Computed values

Compound	Space group	Case	Theory	Remark	Formation energy E_f [eV]
Ag3SbSe3	No. 148	neutral helium interstitial, 28-atom cell, from the pure elements	PBEsol	-	0.32
B4P3As	No. 156	neutral phosphorus on the boron site (site 1 of 4), 32-atom cell, from the pure elements	PET-OMat-S (machine-learned potential)	-	2.59
Y2NiZn7	No. 115	neutral nickel on the zinc site (site 5 of 5), 30-atom cell, from the pure elements	MACE-MPA-0 (machine-learned potential)	-	0.02
ordered CaGa0.5Al0.5	No. 63	neutral hydrogen interstitial, 32-atom cell, from the pure elements	PBEsol	-	-0.43
Ge5Te6	No. 12	neutral germanium monovacancy (site 1 of 3), 33-atom cell, Ge-rich	PET-MAD-S 1.6 (machine-learned potential)	doubtful: it includes the strain energy of another functional's geometry	1.20
ordered Cd0.75Hg0.25Te	No. 156	neutral cadmium monovacancy (site 2 of 3), 32-atom cell, from the pure elements	HSE06	doubtful: it includes the strain energy of another functional's geometry	3.33
V3P	No. 223	neutral oxygen interstitial, 32-atom cell, V-rich	r2SCAN	-	-0.27
Nb4AuSiC2	No. 187	neutral silicon monovacancy, 32-atom cell, from the pure elements	r2SCAN-L	doubtful: it includes the strain energy of another functional's geometry	1.55
TiPtCuAl	No. 216	neutral aluminum on the platinum site, 32-atom cell, from the pure elements	PBEsol	-	2.31
Zn2BiSbO6	No. 148	neutral zinc on the antimony site, 40-atom cell, from the pure elements	LDA	doubtful: it includes the strain energy of another functional's geometry	4.22
MgAuCu2	No. 123	neutral copper monovacancy, 32-atom cell, from the pure elements	r2SCAN	-	0.46
ordered W0.5Mo0.5S1.25Te0.75	No. 156	neutral sulfur on the tellurium site (site 2 of 3), 48-atom cell, from the pure elements	HSE06	doubtful: it includes the strain energy of another functional's geometry	-1.26
TaNbIn	No. 107	neutral tantalum monovacancy, 27-atom cell, from the pure elements	r2SCAN+SOC	doubtful: it includes the strain energy of another functional's geometry	1.93
Ti4Ir3	No. 176	neutral carbon interstitial, 28-atom cell, Ti-rich	SevenNet-l3i5 (machine-learned potential)	-	-0.96
Zr4Ni7Ge6	Im-3m	neutral Zr-on-Ni antisite (4-fold site), 34-atom cell, from the pure elements	HSE06	doubtful: it includes the strain energy of another functional's geometry	1.97
Pb7S5Se2	No. 139	neutral sulfur monovacancy (site 3 of 3), 28-atom cell, from the pure elements	r2SCAN	doubtful: it includes the strain energy of another functional's geometry	2.31